Simulation summary

* Mo(110) (clean surface), surface Mo atom (bonded to H and 10 Mo, and to C and Al of the adsorbate; 0.1 Å above the adsorbate-free surface's top heavy atom) beside the adsorbed product of the step AlMe2* → AlMe* + Me* (earlier: AlMe3 monomer dissociates at its bond to Me), areal coverage of 0.89 per square nanometer: PBEsol ΔSCF on r²SCAN+rVV10 geometries (remark: its lab check passed, but had no case like this; the product may have lower forms) Mo 3d5/2 core-level binding energy relative to E$_F$ (calibrated against one experimental peak) 227.72 eV, XPS chemical shift of Mo 3d5/2 from the substrate component -0.18 eV